Computed values

| Crystal | Symmetry | Theory | Result |
|---|---|---|---|
| zirconium monobromide | R3̄m | r²SCAN+rVV10 | barrier height for layer gliding 1.03 meV Å⁻² |
| ZrTaSe₄ | P2/m | r²SCAN+rVV10 | barrier height for layer gliding 2.80 meV Å⁻²; barrier height for layer gliding (at the higher-barrier gap where there are two) 2.80 meV Å⁻² |
| hafnium disulfide | P6₃mc | r²SCAN+D4 | barrier height for layer gliding 0.83 meV Å⁻²; barrier height for layer gliding (at the higher-barrier gap where there are two) 0.83 meV Å⁻² |
| niobium triselenide | P2₁/m | vdW-DF-cx | barrier height for layer gliding 1.78 meV Å⁻²; barrier height for layer gliding (at the higher-barrier gap where there are two) 1.78 meV Å⁻² |
| β-iron selenide | P4/nmm | r²SCAN+rVV10 | barrier height for layer gliding 6.58 meV Å⁻²; barrier height for layer gliding (at the higher-barrier gap where there are two) 6.58 meV Å⁻² |
| RaCu | R3̄m | optB86b-vdW | barrier height for layer gliding 1.07 meV Å⁻²; barrier height for layer gliding (at the higher-barrier gap where there are two) 1.07 meV Å⁻² |
| Y2CI2 | R-3m | r²SCAN+rVV10 | barrier height for layer gliding 1.04 meV Å⁻² |
| 1T-Lu₂CCl₂ | P3̄m1 | r²SCAN+rVV10 | barrier height for layer gliding 1.11 meV Å⁻² |